Computed values

- hexagonal lanthana (P-3m1, No. 164), oxygen divacancy (VO–VO), charge +1, spin 1/2, on the O site with 6 La at a mean 2.73 Å and the O site with 4 La at a mean 2.39 Å, about Cs symmetry, nucleus: La with 6 O at 2.35 to 2.62 Å, 4.02 Å from the atom with the most spin: r²SCAN on HSE06 geometries (remark: hardly checked against measurements for such a metal; the orbital term is left out, and may be large; the isotropic part lacks core polarization) isotropic hyperfine constant a_iso of ¹³⁹La 171 MHz, anisotropic HF constant b of ¹³⁹La (defined by A∥ = a + 2b) 7.12 MHz